Computed values

At the r²SCAN level, orthorhombic Pd₈ZnAl₂ in No. 71 shows a plasma frequency of 4.35 eV, a rms Fermi velocity of 5.36 ×10⁵ m/s, a resistivity times mean free path of 15.7 ×10⁻¹⁶ Ω m², a lowest plasma frequency of 3.94 eV, a highest plasma frequency of 4.67 eV and a resistivity times mean free path along best axis of 13.9 ×10⁻¹⁶ Ω m².

At the r²SCAN level, tetragonal Mg₃Pd₂Zn in No. 123 shows a plasma frequency of 6.92 eV, a rms Fermi velocity of 9.48 ×10⁵ m/s, a resistivity times mean free path of 10.4 ×10⁻¹⁶ Ω m², a lowest plasma frequency of 6.71 eV, a highest plasma frequency of 7.02 eV and a resistivity times mean free path along best axis of 9.68 ×10⁻¹⁶ Ω m².

According to r²SCAN, orthorhombic La₂NiRh in No. 38 has a plasma frequency of 4.33 eV, a rms Fermi velocity of 5.41 ×10⁵ m/s, a resistivity times mean free path of 14.6 ×10⁻¹⁶ Ω m², a lowest plasma frequency of 3.56 eV, a highest plasma frequency of 4.75 eV and a resistivity times mean free path along best axis of 12.1 ×10⁻¹⁶ Ω m².

According to r²SCAN, Sc2PdSe in Cmcm has a plasma frequency of 3.49 eV, a rms Fermi velocity of 3.73 ×10⁵ m/s, a resistivity times mean free path of 16.9 ×10⁻¹⁶ Ω m², a lowest plasma frequency of 1.91 eV, a highest plasma frequency of 4.15 eV and a resistivity times mean free path along best axis of 12.6 ×10⁻¹⁶ Ω m².

At the r2SCAN+U level, orthorhombic Tl₂Pu₂Br₇ in No. 65 shows a plasma frequency of 0.31 eV, a rms Fermi velocity of 0.38 ×10⁵ m/s, a resistivity times mean free path of 221 ×10⁻¹⁶ Ω m², a lowest plasma frequency of 0.06 eV, a highest plasma frequency of 0.48 eV and a resistivity times mean free path along best axis of 103 ×10⁻¹⁶ Ω m².

At the r²SCAN level, WMo3Cr4 in Pmmm shows a plasma frequency of 6.17 eV, a rms Fermi velocity of 6.61 ×10⁵ m/s, a resistivity times mean free path of 9.04 ×10⁻¹⁶ Ω m², a lowest plasma frequency of 6.07 eV, a highest plasma frequency of 6.27 eV and a resistivity times mean free path along best axis of 8.74 ×10⁻¹⁶ Ω m².

At the r²SCAN level, Ca3CuAg3 in C2/m shows a plasma frequency of 4.03 eV, a rms Fermi velocity of 5.58 ×10⁵ m/s, a resistivity times mean free path of 18.6 ×10⁻¹⁶ Ω m², a lowest plasma frequency of 3.41 eV, a highest plasma frequency of 4.74 eV and a resistivity times mean free path along best axis of 15.5 ×10⁻¹⁶ Ω m².

At the r²SCAN level, rhombohedral Sc₄C₂F in No. 166 shows a plasma frequency of 2.33 eV, a rms Fermi velocity of 2.52 ×10⁵ m/s, a resistivity times mean free path of 24.0 ×10⁻¹⁶ Ω m², a lowest plasma frequency of 0.98 eV, a highest plasma frequency of 2.76 eV and a resistivity times mean free path along best axis of 17.1 ×10⁻¹⁶ Ω m².

At the r²SCAN level, Au8In3Ge2 in C2/m shows a plasma frequency of 4.74 eV, a rms Fermi velocity of 7.75 ×10⁵ m/s, a resistivity times mean free path of 18.3 ×10⁻¹⁶ Ω m², a lowest plasma frequency of 4.44 eV, a highest plasma frequency of 4.98 eV and a resistivity times mean free path along best axis of 17.7 ×10⁻¹⁶ Ω m².

At the r²SCAN level, orthorhombic TaNi₄B₂ in No. 65 shows a plasma frequency of 4.91 eV, a rms Fermi velocity of 3.51 ×10⁵ m/s, a resistivity times mean free path of 8.13 ×10⁻¹⁶ Ω m², a lowest plasma frequency of 4.73 eV, a highest plasma frequency of 5.12 eV and a resistivity times mean free path along best axis of 7.75 ×10⁻¹⁶ Ω m².

According to r²SCAN, monoclinic Ba₂AgIn₂ in No. 12 has a plasma frequency of 2.09 eV, a rms Fermi velocity of 2.74 ×10⁵ m/s, a resistivity times mean free path of 34.3 ×10⁻¹⁶ Ω m², a lowest plasma frequency of 1.90 eV, a highest plasma frequency of 2.31 eV and a resistivity times mean free path along best axis of 27.6 ×10⁻¹⁶ Ω m².

At the r²SCAN level, PtCu2 in C2/m shows a plasma frequency of 5.77 eV, a rms Fermi velocity of 6.29 ×10⁵ m/s, a resistivity times mean free path of 10.1 ×10⁻¹⁶ Ω m², a lowest plasma frequency of 5.44 eV, a highest plasma frequency of 6.09 eV and a resistivity times mean free path along best axis of 9.04 ×10⁻¹⁶ Ω m².

At the r²SCAN level, SrMgInAl2 in Imm2 shows a plasma frequency of 4.22 eV, a rms Fermi velocity of 8.34 ×10⁵ m/s, a resistivity times mean free path of 23.9 ×10⁻¹⁶ Ω m², a lowest plasma frequency of 2.79 eV, a highest plasma frequency of 4.86 eV and a resistivity times mean free path along best axis of 18.4 ×10⁻¹⁶ Ω m².

At the r²SCAN level, Ni7Sn2SiP2 in I4/mmm shows a plasma frequency of 4.10 eV, a rms Fermi velocity of 5.44 ×10⁵ m/s, a resistivity times mean free path of 17.1 ×10⁻¹⁶ Ω m², a lowest plasma frequency of 1.78 eV, a highest plasma frequency of 4.87 eV and a resistivity times mean free path along best axis of 12.3 ×10⁻¹⁶ Ω m².

According to r²SCAN, tetragonal ScTaGe in No. 139 has a plasma frequency of 3.05 eV, a rms Fermi velocity of 3.11 ×10⁵ m/s, a resistivity times mean free path of 18.5 ×10⁻¹⁶ Ω m², a lowest plasma frequency of 2.08 eV, a highest plasma frequency of 3.43 eV and a resistivity times mean free path along best axis of 14.9 ×10⁻¹⁶ Ω m².

At the r²SCAN level, monoclinic La₈Rh₂Ir₃ in No. 12 shows a plasma frequency of 2.35 eV, a rms Fermi velocity of 3.24 ×10⁵ m/s, a resistivity times mean free path of 31.2 ×10⁻¹⁶ Ω m², a lowest plasma frequency of 2.21 eV, a highest plasma frequency of 2.60 eV and a resistivity times mean free path along best axis of 26.0 ×10⁻¹⁶ Ω m².